Calculated properties

formula, case, method, remark, result
nitrided SiO2 on the polar faces of 4H-SiC, Si atom (bonded to 3 O at 1.61 to 1.63 Å and 1 Si at 2.36 Å; 1.4 Å from the defect's centre; 3.5 Å into the amorphous SiO2 from the interface at the C face (000-1) of 4H-SiC) at an O vacancy (charge 0; 3.4 Å into the amorphous SiO2 from the interface at the C face (000-1) of 4H-SiC) in a stack, r²SCAN ΔSCF on HSE06 geometries, atoms' shifts narrowly missed their lab check; one small model of the interface; the frozen core made Si's shifts 12% too large in test molecules, "EB(Si 2p, with defect) − EB(Si 2p, same atom without defect) -0.58 eV"
compressively strained SiO2/Si(001) (1.5% biaxial), Si atom (bonded to 1 O at 1.62 Å and 3 Si at 2.31 to 2.32 Å; bonded to the added O; 8.7 Å into the Si from the other interface) at interstitial O (charge 0; 8.1 Å into the Si from the interface) in a stack, HSE06 ΔSCF, atoms' shifts narrowly missed their lab check; one small model of the interface; the frozen core made Si's shifts 12% too large in test molecules, ΔEB(Si 2p) referenced to the mean EB inside the Si without the defect 0.56 eV